Simulation summary

Q: What does LAK on r2SCAN geometries give for an O atom (bonded to 2 In and 2 Zn at 1.92 to 2.27 Å) in amorphous In-Ga-Zn oxide (In:Ga:Zn = 4:2:3) (defect-free, quenched sample 5) (remark: such values missed their lab check; a learned potential made the glass)?
A: The oxygen-17 quadrupolar coupling C_Q is 3.43 MHz.

Q: What does LAK on r2SCAN geometries give for an O atom (bonded to 3 In and 1 Ga; 2.62 Å from the defect) at interstitial H (charge -1; as H on metal; nearest metals In at 1.9 Å, In at 2.0 Å, Zn at 3.1 Å, Zn at 3.2 Å and In at 3.3 Å) in amorphous mixed oxide of indium, gallium and zinc in the atomic proportions 2:1:2 (remark: such values missed their lab check; a learned potential made the glass; the structure isn't a minimum in HSE06; usually not the lowest form at this charge)?
A: The oxygen-17 quadrupolar coupling C_Q is 1.57 MHz.

Task: estimate the r2SCAN result for an O atom (bonded to 2 In and 1 Ga; to 3 In and 1 Ga without the defect; 2.60 Å from the defect) at an O vacancy (charge +2; the missing O was bonded to 1 In, 1 Ga and 1 Zn; nearest metals Ga at 2.1 Å, In at 2.5 Å, Zn at 2.5 Å, In at 3.3 Å and Ga at 3.4 Å) in InGaZnO4 (amorphous, low density, 4.75 g/cm³) (remark: such values missed their lab check; a learned potential made the glass).
Answer: oxygen-17 quadrupolar coupling C_Q 5.54 MHz and electric field gradient asymmetry parameter 0.73

Q: What does LAK on r2SCAN geometries give for an O atom (bonded to 3 In and 1 Zn; 3.54 Å from the defect) at an O vacancy holding one H (charge -1; as H on metal; the missing O was bonded to 3 In and 1 Zn; nearest metals In at 1.8 Å, In at 2.0 Å, Zn at 2.1 Å, In at 3.2 Å and In at 3.4 Å) in amorphous In-Zn mixed oxide with a molar In-to-Zn ratio of 2:1 (remark: such values missed their lab check; a learned potential made the glass; it may ionize in a larger cell; metals trap two of the electrons, and in HSE06 such forms are almost never as stable as charge +1; includes a lasting rearrangement of the glass)?
A: The oxygen-17 quadrupolar coupling C_Q is 3.46 MHz.

Q: What does r2SCAN give for an O atom (bonded to 2 In and 2 Ga; to 1 In and 2 Ga without the defect; 3.44 Å from the defect) at an O vacancy (charge +2; the missing O was bonded to 2 In and 2 Zn; nearest metals Zn at 2.2 Å, In at 2.4 Å, In at 2.5 Å, Zn at 2.7 Å and Ga at 3.4 Å) in amorphous mixed oxide of indium, gallium and zinc in the atomic proportions 3:1:1 (remark: such values missed their lab check; a learned potential made the glass)?
A: The oxygen-17 quadrupolar coupling C_Q is 2.53 MHz and the electric field gradient asymmetry parameter is 0.85.

Task: estimate the HSE06 on r2SCAN geometries result for an O atom (bonded to 1 In, 1 Ga and 1 Zn; 3.50 Å from the defect) at an O vacancy (charge 0; the missing O was bonded to 4 Zn; nearest metals Zn at 1.5 Å, Zn at 1.8 Å, Zn at 1.9 Å, Zn at 2.8 Å and Zn at 3.3 Å) in amorphous mixed oxide of indium, gallium and zinc in the atomic proportions 1:1:4 (remark: such values missed their lab check; a learned potential made the glass; the sign means little, as η is near 1).
Answer: oxygen-17 quadrupolar coupling C_Q -4.41 MHz

Task: estimate the r2SCAN result for an O atom (of a hydroxyl; neighbours Ga at 2.13 Å (which has 5 O), In at 2.24 Å (5 O), In at 2.36 Å (6 O), In at 2.57 Å (6 O); H at 1.011 Å; 1.01 Å from the defect) at interstitial H (charge -1; as a hydroxyl; nearest metals Ga at 2.5 Å, In at 2.6 Å, In at 2.8 Å, In at 2.9 Å and In at 3.0 Å) in amorphous In-Ga mixed oxide with a molar In-to-Ga ratio of 1:1 (remark: such values missed their lab check; a learned potential made the glass; metals trap two of the electrons, and in HSE06 such forms are almost never as stable as charge +1; includes a lasting rearrangement of the glass).
Answer: oxygen-17 quadrupolar coupling C_Q -4.19 MHz and electric field gradient asymmetry parameter 0.63

Task: estimate the r2SCAN result for an O atom (bonded to 3 In and 1 Ga; 3.28 Å from the defect) at an O vacancy holding one H (charge -1; as H on metal; the missing O was bonded to 3 In and 1 Zn; nearest metals Zn at 1.9 Å, In at 2.2 Å, In at 2.6 Å, In at 3.1 Å and Zn at 3.7 Å) in amorphous mixed oxide of indium, gallium and zinc in the atomic proportions 1:1:2 (remark: such values missed their lab check; a learned potential made the glass; metals trap two of the electrons, and in HSE06 such forms are almost never as stable as charge +1; includes a lasting rearrangement of the glass).
Answer: oxygen-17 quadrupolar coupling C_Q 1.32 MHz and electric field gradient asymmetry parameter 0.62

Task: estimate the r2SCAN result for an O atom (bonded to 2 In and 1 Ga; 2.76 Å from the defect) at an O vacancy (charge 0; the missing O was bonded to 1 In, 1 Ga and 1 Zn; nearest metals Ga at 1.6 Å, Zn at 1.8 Å, In at 2.0 Å, Zn at 3.4 Å and Ga at 3.5 Å) in amorphous mixed oxide of indium, gallium and zinc in the atomic proportions 1:2:1 (remark: such values missed their lab check; a learned potential made the glass).
Answer: oxygen-17 quadrupolar coupling C_Q -3.57 MHz and electric field gradient asymmetry parameter 0.89

Q: What does LAK on r2SCAN geometries give for an O atom (bonded to 1 In and 2 Ga; 3.05 Å from the defect) at an O vacancy (charge 0; the missing O was bonded to 2 In, 1 Ga and 1 Zn; nearest metals In at 1.6 Å, In at 2.0 Å, Zn at 2.5 Å, Ga at 2.8 Å and Zn at 3.6 Å) in amorphous mixed oxide of indium, gallium and zinc in the atomic proportions 5:1:3 (remark: such values missed their lab check; a learned potential made the glass)?
A: The oxygen-17 quadrupolar coupling C_Q is 5.06 MHz.

Task: estimate the r2SCAN result for an O atom (bonded to 3 Ga; 3.27 Å from the defect) at interstitial H (charge +1; as a hydroxyl; nearest metals Ga at 2.4 Å, Ga at 2.5 Å, Zn at 2.8 Å, Zn at 2.9 Å and Zn at 3.3 Å) in amorphous Ga-Zn mixed oxide with a molar Ga-to-Zn ratio of 2:1 (remark: such values missed their lab check; a learned potential made the glass; includes a lasting rearrangement of the glass).
Answer: oxygen-17 quadrupolar coupling C_Q 5.09 MHz and electric field gradient asymmetry parameter 0.31

Q: What does HSE06 on r2SCAN geometries give for an O atom (bonded to 2 Ga and 1 Zn at 1.84 to 2.03 Å) (the higher in coupling of 2 such) in amorphous Ga-Zn mixed oxide with a molar Ga-to-Zn ratio of 5:1 (non-defective cell, melt-quench realization 2) (remark: such values missed their lab check; a learned potential made the glass; the sign means little, as η is near 1)?
A: The oxygen-17 quadrupolar coupling C_Q is 2.35 MHz.

Task: estimate the HSE06 on r2SCAN geometries result for an O atom (bonded to 2 Ga and 1 Zn; 2.82 Å from the defect) at interstitial H (charge +1; as a hydroxyl; nearest metals Ga at 2.3 Å, Zn at 2.5 Å, Ga at 2.5 Å, Ga at 2.5 Å and Zn at 2.8 Å) in amorphous mixed oxide of indium, gallium and zinc in the atomic proportions 1:4:1 (remark: such values missed their lab check; a learned potential made the glass).
Answer: oxygen-17 quadrupolar coupling C_Q 4.56 MHz

Q: What does r2SCAN give for an O atom (bonded to 2 Ga and 1 Zn at 1.87 to 1.94 Å) in amorphous mixed oxide of indium, gallium and zinc in the atomic proportions 1:3:2 (non-defective cell, melt-quench realization 2) (remark: such values missed their lab check; a learned potential made the glass)?
A: The oxygen-17 quadrupolar coupling C_Q is 5.36 MHz and the electric field gradient asymmetry parameter is 0.56.

Task: estimate the HSE06 on r2SCAN geometries result for an O atom (bonded to 3 In and 1 Ga; 2.75 Å from the defect) at an O vacancy (charge +2; the missing O was bonded to 2 In and 2 Ga; nearest metals Ga at 2.2 Å, In at 2.6 Å, In at 2.7 Å, Ga at 2.7 Å and Ga at 3.4 Å) in amorphous In-Ga mixed oxide with a molar In-to-Ga ratio of 2:1 (remark: such values missed their lab check; a learned potential made the glass).
Answer: oxygen-17 quadrupolar coupling C_Q 2.49 MHz

Task: estimate the r2SCAN result for an O atom (bonded to 1 In, 2 Ga and 1 Zn; 3.44 Å from the defect) at interstitial H (charge +1; as a hydroxyl; nearest metals In at 2.3 Å, Ga at 2.6 Å, In at 2.6 Å, In at 2.7 Å and Ga at 2.9 Å) in amorphous mixed oxide of indium, gallium and zinc in the atomic proportions 2:2:1 (remark: such values missed their lab check; a learned potential made the glass).
Answer: oxygen-17 quadrupolar coupling C_Q 3.16 MHz and electric field gradient asymmetry parameter 0.42

Q: What does LAK on r2SCAN geometries give for an O atom (bonded to 3 In; 2.78 Å from the defect) at an O vacancy holding one H (charge +1; as H on metal; the missing O was bonded to 4 In; nearest metals In at 2.0 Å, In at 2.2 Å, In at 2.8 Å, In at 3.0 Å and In at 3.6 Å) in amorphous In-Zn mixed oxide with a molar In-to-Zn ratio of 5:1 (remark: such values missed their lab check; a learned potential made the glass; the sign means little, as η is near 1)?
A: The oxygen-17 quadrupolar coupling C_Q is 4.47 MHz.

Q: What does r2SCAN give for an O atom (bonded to 2 In, 1 Ga and 1 Zn; 3.33 Å from the defect) at an O vacancy (charge +2; the missing O was bonded to 2 In and 1 Ga; nearest metals In at 2.2 Å, Ga at 2.3 Å, In at 2.6 Å, In at 3.0 Å and Ga at 3.4 Å) in amorphous mixed oxide of indium, gallium and zinc in the atomic proportions 3:2:1 (remark: such values missed their lab check; a learned potential made the glass)?
A: The oxygen-17 quadrupolar coupling C_Q is 1.95 MHz and the electric field gradient asymmetry parameter is 0.64.

Task: estimate the LAK on r2SCAN geometries result for an O atom (bonded to 1 In and 2 Zn; 3.77 Å from the defect) at an O vacancy (charge 0; the missing O was bonded to 2 In and 2 Zn; nearest metals Zn at 1.5 Å, In at 1.9 Å, In at 2.4 Å, Zn at 2.6 Å and Zn at 3.0 Å) in amorphous In-Zn mixed oxide with a molar In-to-Zn ratio of 1:3 (remark: such values missed their lab check; a learned potential made the glass; it may ionize in a larger cell; includes a lasting rearrangement of the glass).
Answer: oxygen-17 quadrupolar coupling C_Q 3.40 MHz

Q: What does LAK on r2SCAN geometries give for an O atom (bonded to 3 In; 3.32 Å from the defect) at interstitial H (charge +1; as a hydroxyl; nearest metals In at 2.6 Å, In at 2.6 Å, In at 2.7 Å, Ga at 2.8 Å and Ga at 2.9 Å) in amorphous mixed oxide of indium, gallium and zinc in the atomic proportions 3:1:2 (remark: such values missed their lab check; a learned potential made the glass)?
A: The oxygen-17 quadrupolar coupling C_Q is 4.10 MHz.

Task: estimate the LAK on r2SCAN geometries result for an O atom (neighbours Ga at 1.77 Å (which has 4 O), Ga at 1.80 Å (4 O); 2.2 Å from the defect) at an O vacancy (charge +2; the missing O was bonded to 1 In and 2 Ga; nearest metals Ga at 2.0 Å, In at 2.4 Å, Ga at 2.5 Å, Ga at 3.4 Å and Ga at 3.7 Å) in amorphous In-Ga mixed oxide with a molar In-to-Ga ratio of 1:5 (remark: such values missed their lab check; a learned potential made the glass; the structure isn't a minimum in HSE06; includes a lasting rearrangement of the glass).
Answer: oxygen-17 quadrupolar coupling C_Q -6.60 MHz and electric field gradient asymmetry parameter 0.71

Q: What does LAK on r2SCAN geometries give for an O atom (bonded to 1 In and 3 Zn; 2.58 Å from the defect) at an O vacancy holding two H (charge 0; as two H on metals; the missing O was bonded to 4 In; nearest metals In at 2.1 Å, In at 2.2 Å, In at 2.2 Å, In at 2.3 Å and Zn at 3.5 Å) in amorphous In-Zn oxide (In:Zn = 1:1) (remark: such values missed their lab check; a learned potential made the glass)?
A: The oxygen-17 quadrupolar coupling C_Q is 1.09 MHz.

Q: What does HSE06 on r2SCAN geometries give for an O atom (bonded to 4 In at 2.07 to 2.33 Å) (the lower in coupling of 2 such) in amorphous In-Ga-Zn oxide (In:Ga:Zn = 10:1:1) (defect-free, quenched sample 3) (remark: such values missed their lab check; a learned potential made the glass)?
A: The oxygen-17 quadrupolar coupling C_Q is -3.22 MHz.

Q: What does LAK on r2SCAN geometries give for an O atom (bonded to 4 Ga; 2.66 Å from the defect) at an O vacancy holding two H (charge 0; as two H on metals; the missing O was bonded to 3 Ga; nearest metals Ga at 1.7 Å, Ga at 1.9 Å, Ga at 2.1 Å, Ga at 2.9 Å and Ga at 3.2 Å) in am-Ga2O3 (remark: such values missed their lab check; a learned potential made the glass)?
A: The oxygen-17 quadrupolar coupling C_Q is 3.15 MHz.